First-principles data

SiO$_{2}$ (amorphous, surface OH: 4.1 nm⁻²), band of the O-H stretch of weakly hydrogen-bonded OH bonded to Si (one mode per cell) at the reacting site before the step O-H* + (O)2MoCl3* → (O)3MoCl2* + HCl (earlier: MoCl5 binds at O-H and loses Cl as HCl, then the grafted group loses Cl as HCl to another O-H), simulation cell of 1.5 nm² / r2SCAN+rVV10 (remark: such values missed their lab check in r2SCAN+rVV10; one small patch, and a learned potential made the glass; noisy force constants) / harmonic frequency: 3775 cm-1 / harmonic wavenumber after deuteration (H → D): 2748 cm-1
amorphous InGaZnO4 with 6.9 OH per nm², band of the bend of OH bonded to Ga and In (the highest in wavenumber of 4 such; one mode per cell) at the reacting site before the step O-H* + WF6 → O-WF5* + HF, 1.2 nm² cell / rev-vdW-DF2 (remark: such values missed their lab check in r2SCAN+rVV10; one small patch, and a learned potential made the glass) / harmonic frequency: 1042 cm-1
A-lanthanum oxide, O–H defect pair ($\mathrm{O_{i}}$–$\mathrm{H_{i}}$), charge -1, at a 6-fold site of O, C2h symmetry, local vibrational mode: the 2nd highest of 5, an asymmetric O-H-O stretch / RPBE at r2SCAN's lattice (remark: the structure may be metastable in r2SCAN) / ω$_{harm}$ (70-site cell, 1 k-point): 1251 cm-1
β-Si$_{3}$N$_{4}$(0001) surface terminated with 6.0 NH$_{2}$ and 6.0 NH per nm², band of the skeletal bend at C bonded to three C and Hf (mixed with the skeletal bend at CH bonded to two C and Hf; the higher in wavenumber of 2 such; 3 modes per cell) at the reacting site after the step N-H* + Hf(MeCp)2Me(OMe) → N-Hf(MeCp)2(OMe)* + CH4, simulation cell of 1.5 nm² / GGA-PBEsol (remark: such values missed their lab check in r2SCAN+rVV10; the product may have lower forms) / mean harmonic wavenumber weighted by IR intensity: 620 cm-1
pristine Rh(111) slab, band of the bend of CH bonded to two C and Ru (the 2nd highest in wavenumber of 6 such; one mode per cell) at the reacting site after the step RuCp2 → Ru(C5H5)* + C5H5*, simulation cell of 1.0 nm² / GGA-PBEsol (remark: such values missed their lab check in r2SCAN+rVV10; the product may have lower forms) / harmonic frequency: 1221 cm-1
bare monoclinic HfO2(-111), band of the C-H stretch of CH3 bonded to Si (one mode per cell) at the reacting site after the step SiMe2(NMe2)2 → SiMe2(NMe2)* + NMe2*, 1.3 nm² cell / r2SCAN+rVV10 (remark: such values missed their lab check in r2SCAN+rVV10; the product may have lower forms) / harmonic frequency: 3065 cm-1 / Morse-estimated fundamental ν$_{01}$: 2925 cm-1 / harmonic wavenumber after deuteration (H → D): 2261 cm-1
rhombohedral lanthanum aluminate in R$\bar{3}$c, rhombohedral, H–vacancy defect pair ($\mathrm{H_{i}}$–$\mathrm{V_{Al}}$), charge -2, C1 symmetry, local vibrational mode: the only one, mainly a stretch of O-H / RPBE at r2SCAN's lattice (remark: the structure changed as it relaxed) / harmonic vibrational frequency: 3403 cm-1
cubic Y2O3 in Ia-3, Si on Y's site next to a vacancy of O, charge +3, C1 symmetry, local vibrational mode: the 4th highest of 4, mainly a stretch of O-Si / r²SCAN (remark: its lab check passed, but had no case like this) / harmonic vibrational frequency: 750 cm-1 / harmonic vibrational frequency with silicon-30 substituted for the defect's silicon-28 atom: 746 cm-1 / harmonic wavenumber after ¹⁶O → ¹⁸O isotopic substitution of one oxygen atom 1.68 Å from the defect's silicon: 730 cm-1